{"compound": "CaZrP2", "space_group": "R3m", "system": "(11-20) surface, 7.6 Å film", "method": "HSE06", "calculated direct gap Eg,dir [eV]": 0.801}
{"compound": "FeCo3Ni4", "space_group": "R3m", "method": "PBEsol", "average volume per atom [Å³/atom]": 10.5}
{"compound": "MgZn3Se3Te", "space_group": "R3m", "system": "Cu substituting for Zn (site 3 of 3), 1 in 12", "method": "HSE06", "remark": "doubtful: a missing or small moment may come from starting with too little spin, or none", "calculated max. energy gap near EF [eV]": 1.354, "total spin moment per cell [μB]": 0.000, "maximum spin magnetic moment on a single atom [μB]": 0.000}
{"compound": "Mg4AgGa5 (1 1 0) surface", "space_group": "P4/mmm, tetragonal", "system": "8.4 Å thick layer", "method": "r2SCAN", "average nearest-neighbour interatomic distance [Å]": 2.852, "film thickness t from the outermost nuclear positions [Å]": 6.839, "separation of the closest pair of atoms [Å]": 2.793}
{"compound": "TlSe-type InGaTe2", "space_group": "I4/mcm, tetragonal", "system": "nickel-for-gallium substitution (Ni_Ga), sublattice concentration 1/8", "method": "PBEsol+SOC", "remark": "doubtful: the moment doesn't fit the electron count, so bands are partly filled on this k-mesh", "total spin moment per cell [μB]": 1.848, "maximum spin magnetic moment on a single atom [μB]": 0.859, "maximum absolute local orbital moment [μB]": 0.098}
{"compound": "Ca2SnO4", "space_group": "Pbam", "system": "B substituting for Sn, 1 in 4", "method": "LDA", "total spin moment per cell [μB]": 1, "maximum spin magnetic moment on a single atom [μB]": 0.518}
{"compound": "scheelite-type NdAsO4", "method": "PBEsol", "calculated band gap Eg [eV]": 0.00}
{"compound": "BeHg2Te3", "space_group": "P3m1, trigonal", "method": "r2SCAN0", "calculated energy separation between the highest filled and lowest empty states [eV]": 1.269}
{"compound": "GaAl2N3", "space_group": "Cc, monoclinic", "method": "PBEsol", "average volume per atom [Å³/atom]": 10.8}
{"compound": "rock-salt ScS", "space_group": "Fm-3m", "system": "B substituting for S, 12.5% B", "method": "TPSS", "DOS within ~0.4 eV of EF [states/eV per atom]": 0.373}
{"compound": "In3Ga4As7", "space_group": "R3", "system": "neutral As-on-In antisite, 28-atom cell, from the pure elements", "method": "HSE06", "remark": "doubtful: it includes the strain energy of another functional's geometry", "ΔEf [eV]": 2.17}
{"compound": "Tl2CdMnF6", "space_group": "Fm-3m", "system": "neutral Mn-on-Tl antisite, 30-atom cell", "method": "r2SCAN", "remark": "doubtful: two programs disagree under PBEsol", "calculated max. energy gap near EF [eV]": 1.365, "calculated energy separation between the highest filled and lowest empty states [eV]": 0.000}
{"compound": "ScAg2O4", "space_group": "I41/a, tetragonal", "method": "PBEsol", "calculated band gap Eg [eV]": 0.00}
{"compound": "Mn3Al3Si2Ge", "space_group": "Fmm2, orthorhombic", "method": "LDA", "remark": "doubtful", "hole conductivity effective mass (directional harmonic mean) [m0]": 1.003}
{"compound": "Ba2SrNBi", "space_group": "P2/m, monoclinic", "system": "tin-for-bismuth substitution (Sn_Bi), sublattice concentration 1/6", "method": "r2SCAN", "remark": "doubtful", "energy of substitution [eV]": 1.28}
{"compound": "MgY2Se3", "space_group": "I4/mmm", "system": "(110) surface, 11.2 Å film", "method": "HSE06", "calculated band gap Eg [eV]": 0.00}
{"compound": "CaMg4Sn3", "space_group": "P4/mmm, tetragonal", "system": "neutral calcium antisite on the tin site (Ca_Sn) (8-fold site), 32-atom supercell", "method": "HSE12s", "DOS within ~0.4 eV of EF [states/eV per atom]": 0.288}
{"compound": "Mg4Pd3Au (11-20) surface", "space_group": "R-3m, rhombohedral", "system": "11.2 Å thick layer", "method": "HSE06", "DOS within ~0.2 eV of EF [states/eV per atom]": 0.307}
{"compound": "CaCu2Ge", "space_group": "P63/mmc, hexagonal", "method": "r2SCAN+SOC", "DOS within ~0.2 eV of EF [states/eV per atom]": 0.350}
{"compound": "Zn4Sb3PI4", "space_group": "Cm, monoclinic", "method": "PBEsol+D3", "average volume per atom [Å³/atom]": 31.0}
{"compound": "CaPdAgZn", "space_group": "R3m, rhombohedral", "method": "PET-OMAD-S (machine-learned potential)", "C44 [GPa]": 19.43, "Poisson's ratio (Hill)": 0.294, "polycrystalline longitudinal sound velocity [km/s]": 3.607, "isotropic aggregate VS [km/s]": 1.948, "θD from elastic constants [K]": 238.3}
{"compound": "FeIr4Co3", "space_group": "I4/mmm, tetragonal", "system": "neutral iron antisite on the iridium site (Fe_Ir), 32-site supercell, all Δμ = 0 relative to the elemental phases", "method": "SevenNet-0 (machine-learned potential)", "ΔEf [eV]": -0.04}
{"compound": "rhombohedral As2Te3", "system": "nanosheet, 2L", "method": "MS2", "hole conductivity effective mass (directional harmonic mean) [m0]": 0.230}
{"compound": "B6Sb", "space_group": "R-3m, rhombohedral", "method": "PBEsol+D3", "electron band mass [m0]": 0.22}